Simulation summary

Task: estimate the r²SCAN+rVV10 result for AgTlAt₂ (I4/mcm, #140).
Answer: m*_DOS (electrons) 0.36 m_0, electron effective density of states (Nc) at room temperature 5.4e+18 cm^-3, energy separation between the two lowest conduction bands 1.16 eV, hole effective mass 0.84 m_0, hole density-of-states effective mass 0.73 m_0 and valence-band effective DOS at room temperature 1.6e+19 cm^-3

Q: What does r2SCAN give for HfTiAs₂ (P3̄m1, #164)?
A: The reflectance at 450 nm is 40 %, the reflectance at 550 nm is 47 %, the reflectance at 633 nm is 49 % and the reflectance at 650 nm is 49 %.

Q: What does r²SCAN+U give for NaNiAsO4 (R-3)?
A: The TN is 13 K, the molecular-field ordering temperature is 28 K, the Curie–Weiss temperature is -7.1 K, the width of the magnon spectrum is 9.1 meV and the fastest spin-wave speed is 3.5 km s⁻¹.

Task: estimate the r²SCAN+rVV10 result for TlTcH2Cl8 (C2/m).
Answer: computed band gap Eg 0.22 eV